First-principles data

Crystal	Space group	Method	Mixing enthalpy with respect to R3m Ge2Si7C and R3m Pb2Si7C [meV atom⁻¹]
Pb3GeSi14C2	Pm, No. 6	DFT (PBEsol)	22.13
PbGeSi7C	Pm, No. 6	r2SCAN meta-GGA	-3.761
PbGe3Si14C2	Pm, No. 6	r2SCAN meta-GGA	41.22